Computed values

formula, symmetry, system, functional, remark, result
Mg2Pb2SnS5, "R3m, No. 160", "[0001] axis strained by +2.4%, remaining dimensions unchanged", HISS, -, calculated VBM–CBM gap 0.9 eV
RuRh2Pt, "I-4m2, No. 119", -, SevenNet-l3i5 (machine-learned potential), -, bulk modulus 285 GPa
Ir5Ni, "P4/mmm, No. 123", -, r2SCAN+SOC, -, density of states N(E) averaged over approximately EF ± 0.2 eV 0.943 states/eV per atom
Hf4NiGe, "I422, No. 97", -, MACE-MPA-0 (machine-learned potential), -, arithmetic mean of the Voigt and Reuss shear moduli 52.07 GPa; Young's modulus E in the Hill approximation 138.6 GPa; C11 203.2 GPa; C12 112.6 GPa; C13 100.0 GPa; C33 195.7 GPa
MgZnO2, R3m, +2% biaxial strain in the (0001) plane, DFT (PBEsol), -, cell length a 3.299 Å; length of lattice vector c 15.47 Å; density ρ 4.156 g cm⁻³; ⟨dNN⟩ 1.981 Å; minimum distance from Mg to its nearest neighbors 1.985 Å; longest center-to-vertex distance in the Mg coordination polyhedron 1.988 Å
PdPtNi8, "P4/m, No. 83", -, DFT-LDA, doubtful: it includes the strain energy of another functional's geometry, ΔE_mix vs. I4/m PtNi4 and I4/m PdNi4 0.412 meV/atom
La2CoGaSb, "P4/mmm, No. 123", -, r2SCAN+rVV10, -, average volume per atom 25 Å³ per atom
RbI2, "C2/m, No. 12", using the CsI2 cell parameters, DFT-LDA, -, "calculated direct gap Eg,dir 1.729 eV"
Ge3C, "Imm2, No. 44", -, DFT (PBEsol), without LO-TO splitting, highest-frequency Γ mode without LO–TO splitting 728 cm^-1
PNO, "Cc, No. 9", under biaxial strain of -1.5% in the (001) plane, HSE06+BSE, -, binding energy E_bind of the lowest momentum-direct exciton 1.445 eV; lowest dipole-allowed exciton energy 6.094 eV; RI at 589 nm (incl. excitons) 1.864
TaNbCSe2, "C2/m, No. 12", -, DFT-LDA, doubtful: it includes the strain energy of another functional's geometry, E_f -0.8 eV per atom
Cs2Mg3SiAs4, "C222, No. 21", -, DFT (PBEsol), -, average electron effective mass 0.22 m0